Simulation summary

At the r²SCAN+rVV10 level, a surface Al atom (bonded to 5 O, and to O of the adsorbate; 1.9 Å below the adsorbate-free surface's top heavy atom) beside intact adsorbed SiPh(OMe)3 on amorphous Al2O3 with 7.2 OH per nm² (coverage 0.45 per nm²) (remark: one small patch, and a learned potential made the glass; the surface is metastable, as it has a lower form) shows a shortest bond length Al-O of 1.82 Å, a longest bond length Al-O of 2.17 Å and a bond length Al-O (to the adsorbate) of 2.03 Å.